Calculated properties

formula	symmetry	method	remark	electron band mass [m_0]
Ba2SrZn3O6	C2	r2SCAN+D3(BJ)	-	0.39
ScBi3Se2Te4	No. 6	optB88-vdW	-	0.23
Ti4Pt4Pb3Si	No. 25	r²SCAN	-	1.53
Cs2SnH6	No. 164	HSE06	-	0.39
HgZn3S3Se	No. 160	mBJ	-	0.22
In2AlGaTe4	P1	r²SCAN	-	0.28
BaRaSr4S6	No. 12	r²SCAN	doubtful	0.44
MnSnF6	No. 225	r²SCAN	not the ground state	0.55
Li2InGaTe4	No. 121	PBEsol	doubtful	0.12
Ba2PSbO6	No. 225	LDA	-	0.39
Cs2CaI4	I4/mmm	r²SCAN	-	0.61
Pb3Ge2Se2Te3	No. 44	PBEsol	doubtful: the gap is so narrow that the bands may be inverted	0.12
Rb4KAgTe2H2	No. 139	PBEsol	-	0.33
Ag3Al2GaSe6	No. 5	rSCAN	-	0.13
Li4SrSb2	No. 166	SCAN+rVV10	-	0.37
InAl6P6As	R3m	HLE16	-	0.46